1. IrSi (space group Pnma), Cl migration by the interstitial mechanism: r2SCAN+rVV10 on rescaled r2SCAN geometries (remark: not checked against measurements; the small cell strains the interstitial, raising its energy; the small cell strains the saddle, raising its energy) migration barrier for diffusion along [010] (without zero-point energy) 1.09 eV, migration barrier for diffusion along [010] (with zero-point energy from r2SCAN) 1.06 eV